orthorhombic Ga4Sb2O9 (Pbam) was studied in HSE06, where its calculated Eg (direct) equals 4.12 eV, its calculated electronic band gap Eg with SOC included equals 4.04 eV and its calculated Eg^dir (with SOC) equals 4.11 eV.
Within r2SCAN, orthorhombic SrMgCu (Immm) is found to have a real part of the dielectric constant at a wavelength of 633 nm of -9.2 and an absorptive part ε2 of the complex permittivity for 633 nm light of 11.
cubic YMgRhIr (F-43m) was studied in r2SCAN, where its N(EF) including spin-orbit coupling equals 0.47 per eV per atom and its cohesive energy with SOC equals 4.98 eV per atom.
Within r2SCAN, La3Zn2Al3 (Cmcm) is found to have an E_form of -0.46 eV per atom.
C13H10N2O (P21) was studied in r2SCAN+rVV10, where its electron effective mass mn* (density of states) equals 3.5 m_e, its conduction band effective density of states Nc at 300 K equals 1.6e+20 cm^-3, its energy separation to the next conduction band equals 0.00 eV, its hole effective mass equals 3.6 m_e, its density of states effective mass of holes equals 4.4 m_e and its NV (300 K) equals 2.3e+20 cm^-3.
orthorhombic CaCrO3 (Pnma) was studied in r2SCAN+U, where its average electron effective mass equals 9.80 m_e.
Within r2SCAN, tetragonal V5B2S (I4/mcm) is found to have a magnitude of CQ(S) of 5.56 MHz and a highest NQR transition frequency for S of 2.78 MHz.
monoclinic LiAsTe2 (Cc) was studied in r2SCAN+rVV10, where its convex hull distance ΔE_hull equals 25 meV per atom, its E_coh per atom equals 2.84 eV per atom, its density equals 5.23 g/cm3 and its formation enthalpy with spin-orbit coupling equals -0.418 eV per atom.